{"formula": "Ca2Rh", "sg": "Fm-3m", "case": "(111) surface, 15.7 Å film", "xc": "HSEsol", "remark": "doubtful: it includes the strain energy of another functional's geometry", "E_surf [J m⁻²]": 0.6}